DFT results

crystal; space group; system; method; result
CsLiTe; P4/nmm; (001) surface; band alignment in G0W0 (on r²SCAN's bands); "G0W0 ionization potential 3.72 eV; G0W0 electron affinity of the most stable surface -0.19 eV"
(10-1) monoclinic Mg11CdZn12O24 surface; Pm; -; band alignment in G0W0 (on r²SCAN's bands); "G0W0 ionization potential 8.09 eV; G0W0 electron affinity of the most stable surface 3.69 eV"
(010) triclinic Sn7Nb12O44 surface; P-1; -; G₀W₀@r²SCAN, with the vacuum from r²SCAN; "G0W0 ionization potential 9.24 eV; electron affinity χ at the G_0W_0 level 4.75 eV"
SrBe2N2; I4/mcm; (100) surface; G₀W₀@r²SCAN, with the vacuum from r²SCAN; "G0W0 ionization potential 4.47 eV; electron affinity χ at the G_0W_0 level 0.89 eV"